Crystal; Theory; Remark; Log10 of the rate per molecule in s⁻¹ under 100 Pa of the co-reactant (200 °C); Log10 of the rate per molecule in s⁻¹ under 100 Pa of the co-reactant (300 °C); Log10 of the rate per molecule in s⁻¹ under 100 Pa of the co-reactant (400 °C)
gas-phase reaction TaMe5 + H2O → TaMe4(OH) + CH4; transition-state theory on ωB97M-V//PBE0-D3(BJ); "not checked against measurements; the barrier from the reactants' complex may be much higher"; 0.4; 0.7; 0.9